Formula, Case, Functional, Remark, Result
In–As bond oxidation in In(OH)2(H2O)-AsH2 (InAs cluster model) by aqueous H2O2, "1 M etchant, +2 explicit H2O, multi-step oxidation", PBE0-D3(BJ)/SMD//B3LYP-D4, this method missed its lab check; includes the metal's uptake of water; the metal may hold too few waters, "Gibbs free energy of the reactant complex relative to the separated reactants at 25 °C -20.1 kJ/mol; activation free energy ΔG‡ from the isolated reactants to TS1 at 25 °C (H transfer with formation of the In-O bond) 22.2 kJ/mol; Gibbs free energy change from the separated reactants to the bond-intact intermediate bearing a new non-water ligand on the metal center at 25 °C -8.9 kJ/mol; Gibbs energy at 25 °C of the 2nd TS (forming bond As–O, breaking bonds In–As and O–O, one hydrogen transfer) minus that of the separated reactants 100.3 kJ/mol; G(product complex) − G(separated reactants) at 25 °C -256.6 kJ/mol"
a-In-Ga-O (cation ratio In:Ga = 1:5), "O atom (neighbours Ga at 1.88 Å (which has 5 O), Ga at 1.89 Å (5 O), Ga at 1.98 Å (4 O); 2.93 Å from the defect) at an O vacancy (charge 0; the missing O was bonded to 3 Ga; nearest metals Ga at 1.4 Å, Ga at 1.7 Å, Ga at 2.8 Å, Ga at 3.1 Å and Ga at 3.3 Å)", r2SCAN, not checked against measurements; a learned potential made the glass; includes a lasting rearrangement of the glass; with the core hole its sign may differ, "initial-state O 1s core-level shift (CLS) from the mean O binding energy in the defect-free film -0.89 eV; O 1s BE shift (initial state only, same atom, defective minus pristine) -0.47 eV"